Computed values

* HfO2 (amorphous, 6.7 surface F per nm²), F atom (bonded to Mo; one of 3 alike) of intact adsorbed MoF6, adsorbed at an areal density of 0.84/nm²: r2SCAN ΔSCF on r2SCAN+rVV10 geometries (remark: not checked against measurements; one small patch, and a learned potential made the glass; the surface is metastable, as it has a lower form; a bond of the surface opens; less sure, as electrons probably drifted into a level that the hole pulls down) F 1s binding energy shift relative to F bonded to Mo in gas-phase MoF6 -2.51 eV, final-state component ΔE_final of the F 1s shift from F bonded to Mo in MoF6 gas -1.41 eV